DFT results

## α′-Ag3In in Pm-3m, at 10 GPa
DFT-PBEsol results
remark: doubtful
D(E) averaged from about 0.2 eV below to about 0.2 eV above E_F: 0.269 states/eV per atom

## Ru2Nb3C2N3 in Amm2, on the lattice of Ta2Nb3C2N3
DFT-PBE results
D(E) averaged from about 0.2 eV below to about 0.2 eV above E_F: 0.466 states/eV per atom

## NbMoN₂ in P-6m2
revTPSS results
D(E) averaged from about 0.2 eV below to about 0.2 eV above E_F: 0.416 states/eV per atom

## Pd₂ScHg in Fm-3m, lattice fixed to that of Pd₂AuHg
DFT-r2SCAN results
D(E) averaged from about 0.2 eV below to about 0.2 eV above E_F: 0.558 states/eV per atom
elastic stiffness constant C11: 142.8 GPa
elastic stiffness constant C12: 159.2 GPa
elastic stiffness constant C44: 66.66 GPa

## TaWSe4 in P-6m2, +2% uniaxial strain along [11-20], other dimensions held
PBE+D3(BJ) results
D(E) averaged from about 0.2 eV below to about 0.2 eV above E_F: 0.430 states/eV per atom
strain energy: 4.132 meV atom⁻¹
σ (uniaxial, tension positive): 3.294 GPa

## LaVO₂S in P4/mmm
DFT-PBEsol results
D(E) averaged from about 0.2 eV below to about 0.2 eV above E_F: 0.557 states/eV per atom
spin polarisation in the vicinity of the Fermi level: 28.75 %

## ordered W₀.₅Mo₀.₅N in P-6m2, biaxial ε_∥ = +1%, (0001) plane
rSCAN results
D(E) averaged from about 0.2 eV below to about 0.2 eV above E_F: 0.546 states/eV per atom
Fermi-surface average of v_F: 6.148 10⁵ m/s

## MnFe₆Co in P4/mmm, biaxial ε_∥ = -1%, (001) plane
DFT-PBEsol results
D(E) averaged from about 0.2 eV below to about 0.2 eV above E_F: 0.929 states/eV per atom
spin polarisation in the vicinity of the Fermi level: 28.07 %
highest spin moment of any atom: 2.268 μB

## Ga4NP2As in R3m
DFT-r2SCAN results
D(E) averaged from about 0.2 eV below to about 0.2 eV above E_F: 0.052 states/eV per atom

## AsTe in Fm-3m, +1% biaxial strain in the (001) plane, other dimensions held
revTPSS results
D(E) averaged from about 0.2 eV below to about 0.2 eV above E_F: 0.540 states/eV per atom
Fermi-surface average of v_F: 14.88 10⁵ m/s
strain energy: 2.566 meV atom⁻¹
average in-plane stress (σ_xx + σ_yy)/2 (tensile > 0): 1.604 GPa

## TiMoRu₂ in P4/mmm
DFT-PBE results
D(E) averaged from about 0.2 eV below to about 0.2 eV above E_F: 0.784 states/eV per atom
Fermi-surface average of v_F: 4.205 10⁵ m/s

## CaBe2Ge2-type SrPt₂As₂
DFT-PBEsol results
remark: doubtful: the k-mesh, or the interpolation on it, may be too coarse
D(E) averaged from about 0.2 eV below to about 0.2 eV above E_F: 0.625 states/eV per atom

## LuNi₂Si₂ in I4/mmm
DFT-PBEsol results
D(E) averaged from about 0.2 eV below to about 0.2 eV above E_F: 0.619 states/eV per atom

## FeB-type LaSi, 1 GPa
PBE+D4 results
D(E) averaged from about 0.2 eV below to about 0.2 eV above E_F: 0.822 states/eV per atom

## Nb₃ZrCN₃ in Pm, biaxial ε_∥ = +1.2%, (001) plane
DFT-r2SCAN results
D(E) averaged from about 0.2 eV below to about 0.2 eV above E_F: 0.392 states/eV per atom

## GaSbAs₂ in P-4m2
DFT-r2SCAN results
D(E) averaged from about 0.2 eV below to about 0.2 eV above E_F: 0.437 states/eV per atom
Fermi-surface average of v_F: 5.618 10⁵ m/s

## ordered Ga₀.₅Al₀.₅Sb in Cm, biaxial ε_∥ = +1%, (001) plane
r2SCAN+rVV10 results
D(E) averaged from about 0.2 eV below to about 0.2 eV above E_F: 0.380 states/eV per atom

## PbZnTe2 in R-3m
DFT-PBEsol results
D(E) averaged from about 0.2 eV below to about 0.2 eV above E_F: 0.207 states/eV per atom
Fermi-surface average of v_F: 6.067 10⁵ m/s
Voigt–Reuss–Hill shear modulus: 19.23 GPa
VRH-averaged elastic modulus E: 51.42 GPa
elastic stiffness constant C11: 72.45 GPa
elastic stiffness constant C12: 40.45 GPa

## Ru₂Co₃Ni₃ in P-4m2, lattice fixed to that of Fe₂Co₃Ni₃
DFT-PBE results
D(E) averaged from about 0.2 eV below to about 0.2 eV above E_F: 1.560 states/eV per atom
spin polarisation in the vicinity of the Fermi level: -5.94 %
highest spin moment of any atom: 1.323 μB

## HfAuGe in I4/mmm, lattice fixed to that of HfCuGe
vdW-DF2 results
D(E) averaged from about 0.2 eV below to about 0.2 eV above E_F: 0.252 states/eV per atom

## MoSnSe4, sheet
rSCAN results
D(E) averaged from about 0.2 eV below to about 0.2 eV above E_F: 0.541 states/eV per atom

## VSiCSn, two-dimensional structure
DFT-PBE results
remark: not the ground state
D(E) averaged from about 0.2 eV below to about 0.2 eV above E_F: 0.786 states/eV per atom
spin polarisation in the vicinity of the Fermi level: 13.66 %
highest spin moment of any atom: 1.945 μB

## TaWS4, sheet
WC results
D(E) averaged from about 0.2 eV below to about 0.2 eV above E_F: 0.402 states/eV per atom

## Sn3Ge6Si in R3m, +0.5% biaxial strain in the (0001) plane
TPSS results
D(E) averaged from about 0.2 eV below to about 0.2 eV above E_F: 0.042 states/eV per atom

## CoNi₂Ge₆ in I4/mmm, +1% biaxial strain parallel to (001), zero out-of-plane strain
DFT-PBEsol results
D(E) averaged from about 0.2 eV below to about 0.2 eV above E_F: 0.403 states/eV per atom
strain energy: 2.489 meV atom⁻¹
average in-plane stress (σ_xx + σ_yy)/2 (tensile > 0): 2.479 GPa

## InSb in P4/mmm
DFT-r2SCAN results
D(E) averaged from about 0.2 eV below to about 0.2 eV above E_F: 0.511 states/eV per atom
Fermi-surface average of v_F: 10.97 10⁵ m/s

## SrVP₂ in I4/mmm
DFT-PBEsol results
D(E) averaged from about 0.2 eV below to about 0.2 eV above E_F: 0.567 states/eV per atom
Voigt–Reuss–Hill shear modulus: 40.26 GPa
VRH-averaged elastic modulus E: 104.2 GPa
elastic stiffness constant C11: 117.6 GPa
elastic stiffness constant C12: 80.59 GPa
elastic stiffness constant C13: 52.09 GPa

## Cr₃Si in Fm-3m, biaxial ε_∥ = +1%, (110) plane
MS2 results
remark: doubtful
D(E) averaged from about 0.2 eV below to about 0.2 eV above E_F: 0.410 states/eV per atom
Fermi-surface average of v_F: 3.205 10⁵ m/s
spin polarisation in the vicinity of the Fermi level: -95.29 %
highest spin moment of any atom: 1.670 μB
strain energy: 2.886 meV atom⁻¹
average in-plane stress (σ_xx + σ_yy)/2 (tensile > 0): 4.150 GPa

## rhombohedral Sb, 8 GPa
DFT (LDA) results
remark: doubtful
D(E) averaged from about 0.2 eV below to about 0.2 eV above E_F: 0.185 states/eV per atom

## ordered Ta₀.₇₅Nb₀.₂₅C in Cmmm, uniaxial strain ∥ [001]: +1.5%
DFT-PBE results
D(E) averaged from about 0.2 eV below to about 0.2 eV above E_F: 0.329 states/eV per atom
σ (uniaxial, tension positive): 7.250 GPa

## Cr3GaO in Pm-3m
DFT-PBE results
D(E) averaged from about 0.2 eV below to about 0.2 eV above E_F: 0.988 states/eV per atom

## GeBiInSe₄ in I-4m2
DFT-r2SCAN results
remark: doubtful
D(E) averaged from about 0.2 eV below to about 0.2 eV above E_F: 0.093 states/eV per atom